Calculated properties

Within HSE06, the Co_Rh defect in rhombohedral Al3 Mg2 Rh1 [R-3m] (1/4 substitution) is found to have a density of states within about 0.4 eV of the Fermi energy of 0.299 states/eV per atom.

The neutral Ba_La defect in trigonal Ba1 La1 Pd2 Sb2 [P-3m1] (supercell of 24 atoms) was studied in r2SCAN+SOC (remark: doubtful), where its density of states within about 0.4 eV of the Fermi energy equals 0.452 states/eV per atom.

Within r2SCAN, the Se_As defect (next to 1 Al and 3 Ga) in trigonal Al1 As2 Ga3 N2 [P3m1] (1/8 substitution) is found to have a density of states within about 0.4 eV of the Fermi energy of 0.087 states/eV per atom.

Within N12, the neutral Ge_i defect in trigonal Ag1 Al3 Ge2 La3 [P31m] (supercell of 27 atoms) is found to have a density of states within about 0.4 eV of the Fermi energy of 0.493 states/eV per atom.

Ti substituting for V in VWMoRu [F-43m] (1 in 8) was studied in r2SCAN, where its density of states within about 0.4 eV of the Fermi energy equals 0.880 states/eV per atom.

Within LDA, Au substituting for Pt in Pt3NiSe8 [R-3m] (1 in 12) is found to have a density of states within about 0.4 eV of the Fermi energy of 0.337 states/eV per atom.

Within r2SCAN, monoclinic As2 La5 P2 Sb1 [C2/m] is found to have a density of states within about 0.4 eV of the Fermi energy of 0.144 states/eV per atom.

The Ga_Al defect (next to 10 Al and 2 Ni) in orthorhombic Al3 Ni1 [Pmmm] (1/24 substitution) was studied in optB88-vdW, where its density of states within about 0.4 eV of the Fermi energy equals 0.375 states/eV per atom.

Within PBEsol, the Ga_Au defect in tetragonal Au1 Co1 N1 Sr2 [P4/mmm] (1/6 substitution) is found to have a density of states within about 0.4 eV of the Fermi energy of 0.466 states/eV per atom.

Hf4Ir3Zn [I4/mmm] was studied in MGGAC, where its density of states within about 0.4 eV of the Fermi energy equals 0.509 states/eV per atom.

Within vdW-DF-C09, rhombohedral In3 Mg1 Sr4 [R-3m] is found to have a density of states within about 0.4 eV of the Fermi energy of 0.622 states/eV per atom.

Within r2SCAN, tetragonal Cu1 Ga1 Zr4 [I422] is found to have a density of states within about 0.4 eV of the Fermi energy of 0.986 states/eV per atom.

The Pb_Au defect in purple plague (AuAl2) (1/16 substitution) was studied in HSE06 (remark: doubtful), where its density of states within about 0.4 eV of the Fermi energy equals 0.258 states/eV per atom.

Within r2SCAN, orthorhombic Ni4 Sc2 Si4 Zr1 [Immm] is found to have a density of states within about 0.4 eV of the Fermi energy of 0.484 states/eV per atom.

The Sb_Ta defect (site 2 of 2) in trigonal N4 Ta2 Ti1 W1 [P3m1] (12.5% Sb doping) was studied in r2SCAN, where its density of states within about 0.4 eV of the Fermi energy equals 0.208 states/eV per atom.

The In_Al defect (site 3 of 4) in monoclinic Al5 Ni2 Ti1 [P2/m] (1/20 substitution) was studied in PBEsol, where its density of states within about 0.4 eV of the Fermi energy equals 0.621 states/eV per atom.

The neutral V_Si defect in orthorhombic Ga3 Sc4 Si1 [Pmm2] (supercell of 32 atoms) was studied in PBEsol, where its density of states within about 0.4 eV of the Fermi energy equals 0.824 states/eV per atom.

tetragonal ordered Pd5Zn0.5Cd0.5 [P4/mmm] was studied in PBEsol, where its density of states within about 0.4 eV of the Fermi energy equals 1.210 states/eV per atom and its mixing energy relative to Pd5Zn and Pd5Cd in the P4/mmm structure equals 14.79 meV/atom.

Within r2SCAN, the Mg_Mn defect in tetragonal Cd1 Fe2 Mn1 [P4/mmm] (1/8 substitution) is found to have a density of states within about 0.4 eV of the Fermi energy of 0.730 states/eV per atom, a spin polarization around the Fermi energy of -58.46 %, a total magnetization of the cell of 70.81 Bohr magnetons and a maximum site-projected spin moment of 3.821 Bohr magnetons.

Within TM, Bi substituting for Ti (site 2 of 2) in D024 TiPt3 [P63/mmc] (1 in 12) is found to have a density of states within about 0.4 eV of the Fermi energy of 0.553 states/eV per atom.

monoclinic B2 Ca3 Ni7 [C2/m] was studied in r2SCAN, where its density of states within about 0.4 eV of the Fermi energy equals 0.380 states/eV per atom.

The Cl_O defect (next to 3 Ir) in rhombohedral Ir3 Mo1 O8 [R-3] (1/16 substitution) was studied in LDA, where its density of states within about 0.4 eV of the Fermi energy equals 0.377 states/eV per atom.

Within BLYP, Sn2GeSi [P63mc] is found to have a density of states within about 0.4 eV of the Fermi energy of 0.214 states/eV per atom.

Within TM, Ag substituting for Ti in anti-CdI2-type Ti2O [P-3m1] (1 in 18) is found to have a density of states within about 0.4 eV of the Fermi energy of 0.505 states/eV per atom.

The Sb_Co defect in L12 TiCo3 [Pm-3m] (1/24 substitution) was studied in r2SCAN (remark: doubtful: the cells may differ in a second way, such as a distortion that only some of them made, so their differences needn't come from the stated change), where its density of states within about 0.4 eV of the Fermi energy equals 0.672 states/eV per atom, its spin polarization around the Fermi energy equals -73.38 %, its total magnetization of the cell equals 17.48 Bohr magnetons and its maximum site-projected spin moment equals 1.774 Bohr magnetons.

A neutral In interstitial in In3Ga3AsSb5 [Cm] (36-atom cell) was studied in r2SCAN+SOC, where its density of states within about 0.4 eV of the Fermi energy equals 0.126 states/eV per atom.

Pd2PTe3 [P-3m1] was studied in r2SCAN+D3(BJ)-ATM, where its density of states within about 0.4 eV of the Fermi energy equals 0.399 states/eV per atom.

The Ti_Zr defect in tetragonal Pd9 Zn1 Zr2 [P4/mmm] (1/4 substitution) was studied in HSE06, where its density of states within about 0.4 eV of the Fermi energy equals 0.296 states/eV per atom.

The Ti_Y defect (14-fold site) in orthorhombic C1 Te1 Y3 [Cmcm] (1/18 substitution) was studied in PBEsol, where its density of states within about 0.4 eV of the Fermi energy equals 0.765 states/eV per atom.

The Cu_Al defect in B8 AlAs (5.56% Cu doping) was studied in HSE06, where its density of states within about 0.4 eV of the Fermi energy equals 0.201 states/eV per atom.

The Pt_Pd defect (site 1 of 5) in tetragonal Al1 Pd14 Zn1 [P4/mmm] (1/28 substitution) was studied in PBEsol, where its density of states within about 0.4 eV of the Fermi energy equals 1.128 states/eV per atom.

Ni substituting for Pd (site 2 of 3) in RhPd3Te6 [R3] (1 in 12) was studied in PBEsol (remark: doubtful), where its density of states within about 0.4 eV of the Fermi energy equals 0.488 states/eV per atom.